| formula | space group | case | functional | surface formation energy [J/m2] |
|---|---|---|---|---|
| V2O3(OH)2 | C2/m | (001) surface, ending in H over O | r²SCAN+U+rVV10 | 0.51 |
| Mn2CrSe6 | C2/m | (20-1) surface, ending in 3 Se over Mn2Cr | r²SCAN+rVV10 | 0.18 |
| Ba3Sr3As2P4 | P-62m | (10-10) surface, ending in Ba over 2 P | r²SCAN+rVV10 | 0.93 |
| lanthanum iridium oxide (La2IrO5) | I4/m | (210) face, terminated by LaO over IrO3 | r²SCAN | 1.27 |